Compound, Space group, Method, Result, experiment
NaYPt2As2, P6_3/mmc, r2SCAN meta-GGA, calculated density 8.58 g/cc; E_compound − E_competing phases 54 meV atom⁻¹; cohesive energy per atom 4.66 eV atom⁻¹; DOS(EF) 0.49 per eV per atom, -
triiron carbide, P6_322, r2SCAN meta-GGA, calculated density 7.33 g/cc; E_compound − E_competing phases 149 meV atom⁻¹; cohesive energy per atom 5.25 eV atom⁻¹; DOS(EF) 0.57 per eV per atom, Fe3C (Pnma): density 7.69 g/cm³ (X-ray)
lithium fluoride, Fm-3m, r²SCAN+rVV10, calculated density 2.75 g/cc; E_compound − E_competing phases -767 meV atom⁻¹; cohesive energy per atom 4.46 eV atom⁻¹, "density 2.64 g/cm³ (single crystal, 295.4 K), cohesive energy 199 kcal/mol"
thallium fluorosilicate, Fm-3m, r2SCAN meta-GGA, calculated density 6.08 g/cc; E_compound − E_competing phases -53 meV atom⁻¹; cohesive energy per atom 4.44 eV atom⁻¹, density 5.72 g/cm³